formula  system  functional  remark  log10 of the uptake rate on bare Si over that on Si3N4 (400 °C)  log10 of the uptake rate on bare Si over that on Si3N4 (500 °C)  log10 of the uptake rate on bare Si over that on Si3N4 (600 °C)
bare Si(100), with buckled dimers (p(2×2)) versus amorphous Si3N4 with 4.3 NH2 and 4.3 NH per nm²  initial uptake of SiHCl3 with no inhibitor, precursor partial pressure 10 Pa  transition-state theory on HSE06-D3(BJ)//r2SCAN+rVV10 (no better than guessing on published processes)  r2SCAN+rVV10 missed its lab check on sticking probabilities; first steps on ideal surfaces, not a film's selectivity; one patch of a glass that a learned potential made; the slab has a lower form; this approach missed its lab check on selectivity; uptake on Si3N4 may be too low  1.2  1.1  0.9